First-principles data

- (0 1 0) Nd$_{2}$GaTe surface (Cmcm): r²SCAN surface energy 0.30 J/m²
- SrPt$_{4}$As$_{6}$ (C2/c): r²SCAN+rVV10 formation energy -0.76 eV per atom
- Ag$_{2}$H$_{3}$C$_{6}$O$_{4}$SCl (P2$_{1}$/c): r²SCAN+rVV10 density 3.43 g/cm³, energy above competing phases 324 meV/atom, cohesive energy 4.79 eV/atom
- MgHfN$_{2}$ (I4$_{1}$/amd): HSE06 volume 11.2 Å³ per atom